According to r²SCAN+rVV10, an orthorhombic Zn2SnO4 (010) [spinel (110)]/tetragonal AlInAs2 (112) [zincblende (110)] stack has an interfacial work of separation of 2.12 J/m2, a minimum distance across the interface d_min of 1.76 Å and an interfacial dipole shift of -0.39 eV.
At the r²SCAN+rVV10 level, a hexagonal MoP (10-11)/orthorhombic Ti6Ge5 (010) stack shows an interfacial work of separation of 3.52 J/m2, a minimum distance across the interface d_min of 2.35 Å and a work function difference (MoP minus Ti6Ge5) of 0.62 eV.
At the r²SCAN+rVV10 level, Ag (001)/Mo5Si3 (101) (W5Si3 type) shows an interfacial work of separation of 2.41 J/m2, a work of adhesion (capped at twice the metal surface energy) of 2.41 J/m2, a Young contact angle θY of 30 degrees and a vertical distance across the interface of 2.00 Å.
According to r²SCAN+rVV10, a tetragonal ZnGeP2 (100)/orthorhombic CdP2 (100) stack has an interfacial work of separation of 1.11 J/m2, a minimum distance across the interface d_min of 2.29 Å and an interfacial dipole shift of 0.03 eV.